| Crystal | Space group | System | Functional | Valence band maximum below the vacuum level [eV] |
|---|---|---|---|---|
| PbF2(111) surface | Fm-3m, cubic | slab thickness = 3.4 Å | DFT-r2SCAN | 6.9 |